Computed values

| formula | space group | method | result |
|---|---|---|---|
| Ca4RuO6 | R-3c | r²SCAN | average Bader volume of Ca 11.7 Å3; average Bader volume of Ru 10.2 Å3; average Bader volume of O 13.8 Å3 |
| Tl₃Sc₃US₈ | R3̄m, No. 166 | r2SCAN+rVV10 | average Bader volume of Tl 29.6 Å3; average Bader volume of Sc 10.2 Å3; average Bader volume of U 19.0 Å3; average Bader volume of S 28.8 Å3 |
| TaFe2B | Cmcm | r²SCAN | average Bader volume of Ta 13.0 Å3; average Bader volume of Fe 11.1 Å3; average Bader volume of B 9.1 Å3 |
| Rh₂ZrAl | Fm3̄m, No. 225 | r²SCAN | average Bader volume of Rh 21.0 Å3; average Bader volume of Zr 12.1 Å3; average Bader volume of Al 8.2 Å3 |
| La₃YBi₄ | Cmmm, No. 65 | r2SCAN+rVV10 | average Bader volume of La 24.9 Å3; average Bader volume of Y 18.4 Å3; average Bader volume of Bi 46.9 Å3 |
| MgZrRh₂ | Fm3̄m, No. 225 | r²SCAN | average Bader volume of Mg 5.3 Å3; average Bader volume of Zr 12.9 Å3; average Bader volume of Rh 23.2 Å3 |
| Cs₃TlMn₂Cl₉ | P3̄m1, No. 164 | r2SCAN+U+rVV10 | average Bader volume of Cs 36.7 Å3; average Bader volume of Tl 22.5 Å3; average Bader volume of Mn 11.0 Å3; average Bader volume of Cl 30.1 Å3 |
| Ba₂IrNSe | P4/mmm, No. 123 | r2SCAN+rVV10 | average Bader volume of Ba 25.3 Å3; average Bader volume of Ir 26.4 Å3; average Bader volume of N 12.4 Å3; average Bader volume of Se 35.0 Å3 |
| Sr₄SiAt₄ | C2/m, No. 12 | r2SCAN+rVV10 | average Bader volume of Sr 21.9 Å3; average Bader volume of Si 52.6 Å3; average Bader volume of At 59.0 Å3 |
| CsRbTl₂I₈ | I4̄, No. 82 | r2SCAN+rVV10 | average Bader volume of Cs 38.8 Å3; average Bader volume of Rb 30.1 Å3; average Bader volume of Tl 25.5 Å3; average Bader volume of I 53.9 Å3 |
| ScMgB4 | P6/mmm | r²SCAN | average Bader volume of Sc 9.1 Å3; average Bader volume of Mg 5.0 Å3; average Bader volume of B 11.2 Å3 |
| BaSr₃Au | Pm3̄m, No. 221 | r²SCAN | average Bader volume of Ba 57.5 Å3; average Bader volume of Sr 40.8 Å3; average Bader volume of Au 64.5 Å3 |
| TlPdPaS₃ | Cmcm, No. 63 | r2SCAN+rVV10 | average Bader volume of Tl 28.0 Å3; average Bader volume of Pd 18.2 Å3; average Bader volume of Pa 18.5 Å3; average Bader volume of S 24.5 Å3 |
| ordered ZnGa₂.₂₅Al₂.₇₅ | Cmmm, No. 65 | r²SCAN | average Bader volume of Zn 17.1 Å3; average Bader volume of Ga 19.5 Å3; average Bader volume of Al 14.2 Å3 |
| Cr₉Ru₄ | R3̄m, No. 166 | r²SCAN | average Bader volume of Cr 10.5 Å3; average Bader volume of Ru 16.5 Å3 |
| LiIn₂AsSe₂ | I4̄m2, No. 119 | r2SCAN+rVV10 | average Bader volume of Li 3.7 Å3; average Bader volume of In 22.2 Å3; average Bader volume of As 32.2 Å3; average Bader volume of Se 39.5 Å3 |